Crystal  Symmetry  Case  Method  Result
magnesium scandium ruthenium carbide (MgSc2RuC)  P4/mmm  neutral magnesium interstitial (Mg_{i}), 30 atoms per supercell  HSE06  mean density of states in a window of roughly ±0.4 eV centred on E_F 0.301 states/eV per atom
LaB7C  P-6m2  -  r2SCAN  mean density of states in a window of roughly ±0.4 eV centred on E_F 0.360 states/eV per atom
B2 PdAl  -  silicon at the palladium position (Si_{Pd}), 1/16 substitution  PBEsol  mean density of states in a window of roughly ±0.4 eV centred on E_F 0.298 states/eV per atom
ordered ZrCuGe0.5Si0.5Sb  P-4m2  -  HSE06  mean density of states in a window of roughly ±0.4 eV centred on E_F 0.174 states/eV per atom
CoPtNiSi6  P3m1  neutral Ni vacancy, 36-atom cell  PBEsol  mean density of states in a window of roughly ±0.4 eV centred on E_F 0.251 states/eV per atom
SrPd2GaSn  P4/nmm  neutral Pd vacancy (4-fold site), 30-atom cell  PBEsol  mean density of states in a window of roughly ±0.4 eV centred on E_F 0.547 states/eV per atom
Ti2CoNi3Al10 intermetallic  Amm2  -  HSE06  mean density of states in a window of roughly ±0.4 eV centred on E_F 0.236 states/eV per atom; TiNi2Al5–TiCo2Al5 mixing energy (I4/mmm endmembers as reference) 4.011 meV atom⁻¹
HfTa4Nb2C7  C2/m  neutral C vacancy (next to 2 Nb and 4 Ta), 28-atom cell  HSE12s  mean density of states in a window of roughly ±0.4 eV centred on E_F 0.281 states/eV per atom